Calculated properties

LDA predicts that HgZnTe2 (No. 156) has an atomic volume of 31 A^3/atom.

PBEsol predicts that Fe2AlO4 spinel (Fd-3m) (+0.75% biaxial strain in the (111) plane) has a magnetic moment of 1.3 μ_B/atom.